DFT results

Task: estimate the HSE06 hybrid DFT result for a (010) slab of monoclinic ordered Mg0.25Zn0.75S0.25Se0.75 (Cm, No. 8) (t_film = 8.0 Å).
Answer: calculated smallest direct gap 3.367 eV

Task: estimate the r²SCAN+D3(BJ) result for a (001) slab of rocksalt NaH (t_film = 7.2 Å).
Answer: calculated smallest direct gap 4.827 eV

Task: estimate the r2SCAN meta-GGA result for LaTlSSe (R3m).
Answer: calculated smallest direct gap 2.805 eV

Task: estimate the HSE06 hybrid DFT result for a (10-10) surface slab of CsBr (about 13 Å thick, with rubidium in place of the outermost cesium).
Answer: calculated smallest direct gap 4.984 eV

Task: estimate the HSE06 hybrid DFT result for a (110) slab of tetragonal ordered Sr0.8Ca0.2Te (I4/mmm, No. 139) (t_film = 13.1 Å).
Answer: calculated smallest direct gap 2.605 eV

Task: estimate the HSE06 hybrid DFT result for tetragonal Mg2AuGaSe4 (I-42m, No. 121).
Answer: calculated smallest direct gap 1.908 eV

Q: What does HSEsol give for a 2D slab of trigonal MgMn2O8 (P-3m1, No. 164) (3L)?
A: The calculated smallest direct gap is 2.874 eV and the hole mass (harmonic mean over directions) is 1.919 m_e.

Task: estimate the HISS result for a (11-20) slab of rhombohedral NaScS2 (R-3m, No. 166) (t_film = 5.6 Å).
Answer: calculated smallest direct gap 2.910 eV